crystal	case	functional	remark	infrared intensity per cell for polarization perpendicular to the surface [km/mol]
α-cristobalite SiO2(101) with 4.9 single silanols per nm²	band of the O-C stretch of CH2 bonded to C and O (mixed with the C-C stretch of CH3 bonded to C; one mode per cell) at the reacting site after the step O-H* + SiMe3(OEt) → O-SiMe2(OEt)* + CH4, 1.6 nm² cell	r2SCAN+rVV10	not checked against measurements; the product may have lower forms	59
otherwise H-terminated Si(110)	band of the bend of SiH bonded to three Si (4 modes per cell) beside the reacting site before the step BH3(g) → BH2* + H* (at two bonded surface atoms (bare Si and bare Si)), lateral cell size 1.3 nm²	PBEsol	not checked against measurements	1.8